| compound | symmetry | system | functional | remark | result |
|---|---|---|---|---|---|
| Cu on amorphous Al2O3 | - | - | r2SCAN | a learned potential made the glass | work function of the parted electrode 4.30 eV; unrelaxed work of separation 1.10 J/m² |
| MoSe2(0001) covered by GaS(0001) | - | - | r2SCAN+rVV10 | - | work of separation 0.249 J/m²; shortest distance across 3.54 Å; interface dipole -0.0343 eV |
| film of hexagonal BN(0001) on CaCd2As2(0001) | - | - | r2SCAN+rVV10 with HSE06 band edges | - | valence offset (film less substrate) -3.40 eV; conduction offset (film less substrate) 1.21 eV |
| Ca3WO6(010) covered by Ag(110), coincidence cell 3 | - | - | r2SCAN+rVV10 | this method failed a lab check: work of separation | work of separation 0.915 J/m² |
| film of Tl2PtCl6(100) on Ag2SiS3(001) | - | - | r2SCAN+rVV10 with HSE06 band edges | - | valence offset (film less substrate) -1.19 eV; conduction offset (film less substrate) -1.14 eV |
| InGaZnO4(11-20) covered by TaN(10-10) (P-6m2) | - | - | r2SCAN+rVV10 | - | shortest distance across 1.91 Å; interface dipole 1.06 eV |
| In0.75Al0.25As0.75Sb0.25/In0.25Ga0.75Sb on GaSb(001) | - | - | HSE06 with spin–orbit coupling | - | electron barrier from the first layer into the second 0.424 eV; hole barrier from the first layer into the second -0.555 eV; calculated first layer's gap 0.531 eV; calculated second layer's gap 0.400 eV |
| Ga(010)/baddeleyite-structured HfO2(−111) | - | - | r2SCAN+rVV10 | this method failed a lab check: a work of adhesion's change between two substrates | work of separation 0.960 J/m²; work of adhesion (at most twice the metal's surface energy) 0.964 J/m² |
| MoSe2 on SnSb2Te4 | - | - | r2SCAN+rVV10 with HSE06 band edges | - | electron barrier from the lower sheet into the upper 0.608 eV |
| amorphous SiO2/HfO2 with an oxide layer of 50% C and 50% Cs | - | - | r2SCAN | a learned potential made the glass | threshold shift -1.36 V; added thickness 3.70 Å; energy per cation from its crystalline oxide -1.33 eV |
| Sc2Se3(111) covered by Ag(100) | - | - | r2SCAN+rVV10 | - | shortest distance across 2.64 Å; interface dipole -0.877 eV |
| Sr4As2O(001) covered by Mo(100) | - | - | r2SCAN+rVV10 | this method failed a lab check: work of separation | work of separation 1.47 J/m² |
| LaYN2 | P4/mmm | (001) surface | r2SCAN | - | surface energy 0.75 J/m2 |
| Si0.875Sn0.125/Si0.125Ge0.875 on Ge(001) | - | - | HSE06 with spin–orbit coupling | - | electron barrier from the first layer into the second 0.502 eV; hole barrier from the first layer into the second -0.324 eV; calculated second layer's gap 0.811 eV |
| CaWO4(101) covered by hexagonal BN(0001) | - | - | r2SCAN+rVV10 | - | work of separation 0.380 J/m²; shortest distance across 2.66 Å; interface dipole -0.238 eV |
| Sn solute in Cu at 400 K | - | - | r2SCAN | - | free energy of segregation to grain boundaries -0.634 eV; segregation energy at the deepest site -1.01 eV; volume added per dissolved atom 10.6 Å³ |
| V(110)/Nd2O2Se(01-11) | - | - | r2SCAN+rVV10 with HSE06 band edges | this method failed a lab check: a barrier's change between two metals on one substrate; 4f levels left out | electron barrier 0.535 eV; hole barrier 2.45 eV |
| trigonal Si3N4(10-10) covered by Zn(0001) | - | - | r2SCAN+rVV10 | this method failed a lab check: work of separation | work of separation 1.43 J/m² |
| film of VFeSb(110) on GaAs(110) | - | - | r2SCAN+rVV10 with HSE06 band edges | - | valence offset (film less substrate) 0.354 eV; conduction offset (film less substrate) 0.493 eV |
| Ibam Ba2ZnSb2(010) on F-43m AlSb(110) | - | - | r2SCAN+rVV10 with HSE06 band edges | - | valence offset (film less substrate) 0.168 eV; conduction offset (film less substrate) -0.771 eV |
| hexagonal Si3N4(11-20) covered by KAuO2(011) | - | - | r2SCAN+rVV10 | - | work of separation 1.68 J/m²; shortest distance across 1.69 Å; interface dipole -2.20 eV |
| NaYS2(10-14) covered by fcc Co(100) | - | - | r2SCAN+rVV10 | - | shortest distance across 2.44 Å; interface dipole 1.10 eV |
| Rh(100)/KMnF3(100) | - | - | r2SCAN+rVV10 with HSE06 band edges | this method failed a lab check: a barrier's change between two metals on one substrate | electron barrier 3.47 eV; hole barrier 1.60 eV |
| Fm-3m PbF2(111) on Fm-3m SrF2(111) | - | - | r2SCAN+rVV10 with HSE06 band edges | - | valence offset (film less substrate) 2.35 eV; conduction offset (film less substrate) -1.29 eV |
| K(110)/BaO-ended BaTiO3(001) | - | - | r2SCAN+rVV10 | - | spacing 2.78 Å |
| Pnma Pt2Ge3(100) on P4/mmm FeNi(100) | - | - | r2SCAN+rVV10 | - | work of separation 3.64 J/m²; shortest distance across 2.28 Å; contact potential 0.168 eV |
| (110)-oriented monoclinic Y2Ga7 surface | C2/m | - | r2SCAN | - | work function 4.09 eV |
| B(10-11) covered by GeSe(100) | - | - | r2SCAN+rVV10 | - | shortest distance across 2.05 Å; interface dipole -1.26 eV |
| Al3Sc(111) on Al2O3(0001) (corundum structure) | - | - | r2SCAN+rVV10 with HSE06 band edges | - | electron barrier 4.65 eV |
| BaSnO3(100) covered by Sc2O2S(0001) | - | - | r2SCAN+rVV10 | - | work of separation 1.16 J/m²; shortest distance across 2.10 Å; interface dipole 0.420 eV |
| film of TlI(010) on rhombohedral Al2O3(01-12), coincidence cell 2 | - | - | r2SCAN+rVV10 with HSE06 band edges | - | valence offset (film less substrate) 2.77 eV; conduction offset (film less substrate) -3.18 eV |
| interface of InP with InxAl1−xAs (x = 0.3125), strained to InP (110) | - | - | HSE06 with spin–orbit coupling | - | electron barrier from the first layer into the second 0.401 eV; hole barrier from the first layer into the second -0.152 eV; calculated first layer's gap 1.38 eV; calculated second layer's gap 1.63 eV |